HSE06 + spin-orbit coupling predicts that p-type carriers in hexagonal zirconium(II) oxide has a Seebeck coefficient at 900 K (doping 1e+18 per cm³) of -25 μV/K, a Seebeck coefficient at 900 K (doping 1e+19 per cm³) of -17 μV/K, a Seebeck coefficient at 900 K (doping 1e+20 per cm³) of 57 μV/K and a Seebeck coefficient at 900 K (doping 1e+21 per cm³) of 81 μV/K.